Ba2FeNbO6 (P4/mmm), started as P4/mmm | DFT-LDA (remark: not the ground state) | net spin moment 0.40 μB/atom
MgAgP (#62), -1.5% biaxial strain in the (001) plane | GGA-PBE | theoretical E_gap 0.00 eV